Calculated properties

Crystal  Symmetry  Theory  Bulk modulus [GPa]
W5Ag2  C2/m  EAM (force field)  220
MgLu2TiO6  P21/c  SevenNet-l3i5 (machine-learned potential)  166
RuCo2Rh3Al6  Pmm2  DFT-r2SCAN  210
Ba2SrB2O6  C2/m  SevenNet-l3i5+D3(BJ) (machine-learned potential)  78
ZrV4Ru5  P4/mmm  MACE-MPA-0 (machine-learned potential)  207
BiSO3F  P21/m  SevenNet-0 (machine-learned potential)  43
Ni4CuAg2  Cmcm  EAM (force field)  114
Ir2Ni5Ga  Fmmm  DFT-PBEsol  249